Computed values

Zr3Sn3N8 (R-3m)
functional: vdW-DF-cx
remark: doubtful
orientationally averaged effective hole mass (harmonic average): 0.783 m_e

GaAl5P3As3 (P3m1)
functional: PBEsol+D3(BJ)
orientationally averaged effective hole mass (harmonic average): 0.297 m_e

Ta2NbVO10 (Pm)
functional: TPSS
orientationally averaged effective hole mass (harmonic average): 2.499 m_e

Ag2CO3 (P21/m)
functional: WC
remark: doubtful
orientationally averaged effective hole mass (harmonic average): 1.145 m_e

CuLi2F3 (Immm), under an applied pressure of 4.5 GPa
functional: PBE+D3(BJ)
orientationally averaged effective hole mass (harmonic average): 2.518 m_e

Ca2SnO4 (Pbam), on the lattice of Ca2PbO4
functional: r²SCAN
remark: doubtful
orientationally averaged effective hole mass (harmonic average): 2.069 m_e

La5YO9 (R3), +3.6% equibiaxial strain in (0001)
functional: r²SCAN
orientationally averaged effective hole mass (harmonic average): 2.056 m_e

ordered Al0.5Ga1.5O3 (Cm)
functional: PBEsol
remark: doubtful
orientationally averaged effective hole mass (harmonic average): 3.186 m_e